Simulation summary

CuAl2Se4 (P-42m); PBEsol; resistivity at 300 K 58 μΩ cm
MgBeAsH (P3m1), lattice fixed to that of MgBePH; HSE06; calculated band gap 0.0 eV